Simulation summary

We ran LDA on Mg4Zn3O7 [R-3m] (+1.5% uniaxial strain along [0001]) and found that its conduction-band effective mass is 0.28 m_e. When orthorhombic MgSiN2 [Pna21] (-1% biaxial strain in the (010) plane) is calculated with r²SCAN, the conduction-band effective mass is 0.37 m_e. We ran mBJ on CaSnO3 [Pm-3m] (on the lattice of CaTiO3) and found that its conduction-band effective mass is 0.33 m_e. We ran GGA-PBE on Al2BN3 [P3m1] (remark: doubtful) and found that its conduction-band effective mass is 0.68 m_e. We ran r²SCAN on a nanosheet of TiBr2 and found that its conduction-band effective mass is 1.26 m_e. We ran LDA on CaCN2 [R-3m] (+1.5% shear strain between [0001] and [1-100]) and found that its conduction-band effective mass is 0.58 m_e. We ran r²SCAN on Sr3Si2Sb4 [C2/c] (remark: doubtful) and found that its conduction-band effective mass is 0.49 m_e. When SrAg2O2 [I4_1/amd] is calculated with r²SCAN, the conduction-band effective mass is 0.87 m_e.